DFT results

[ωB97X-D3(BJ)] gas-phase abstraction pathway from SiCl(CH₃)₃ + H to SiCl(CH₂)(CH₃)₂ + H₂: ΔSr(T = 298 K, P = 1 bar) = 33.9 J/(mol K), zero-point vibrational energy contribution to the heat of reaction = -9.4 kJ mol⁻¹
[ωB97X-D3(BJ)] the gas-phase ligand exchange MoF5 + Al(CH3)3 → Mo(CH3)F4 + Al(CH3)2F: ΔSr(T = 298 K, P = 1 bar) = 8.1 J/(mol K), zero-point vibrational energy contribution to the heat of reaction = 3.2 kJ mol⁻¹
[ωB97X-D3(BJ)] the gas-phase oxidative addition RuCl2(CO)2 + Si2H6 → Ru(SiH3)2Cl2(CO)2 (remark: a species has a lower, rearranged form; the path may end in a higher isomer of the product; a species is a high-lying triplet, not what would really form): ΔSr(T = 298 K, P = 1 bar) = -139.6 J/(mol K), zero-point vibrational energy contribution to the heat of reaction = 2.3 kJ mol⁻¹
[ωB97X-D3(BJ)] gas-phase ligand-exchange reaction IrF₆ + Al(CH₃)₃ → Ir(CH₃)F₅ + Al(CH₃)₂F: ΔSr(T = 298 K, P = 1 bar) = 48.1 J/(mol K), zero-point vibrational energy contribution to the heat of reaction = 2.4 kJ mol⁻¹